DFT results

* C, isolated sheet, -3% biaxial strain in its plane: DFT (PBE) (remark: doubtful) work function 4.29 eV
* NbS₂, isolated sheet: r2SCAN meta-GGA work function 6.22 eV
* MoSnS₂Se₂, isolated sheet, on the lattice of ZrSnS2Se2: HSE06 hybrid DFT (remark: doubtful: this k-mesh is coarse for a metal) work function 5.78 eV
* CuO, isolated sheet: PW91 (remark: doubtful: a missing or small moment may come from starting with too little spin, or none) work function 4.34 eV
* CoBr₂, isolated sheet: DFT (PBE) (remark: not the ground state) work function 5.14 eV
* TaSe₂, isolated sheet: r2SCAN meta-GGA work function 5.54 eV
* In₂Te₃, isolated sheet, -2% biaxial strain in its plane: DFT (PBEsol) work function 5.17 eV
* VSnSe₄, isolated sheet: DFT (PBE) work function 5.51 eV